| Crystal | Space group | System | Functional | Formation enthalpy [eV atom⁻¹] |
|---|---|---|---|---|
| Zr$_2$Se | P6$_3$/mmc, no. 194 | nonmagnetic calculation | PBE | -0.8 |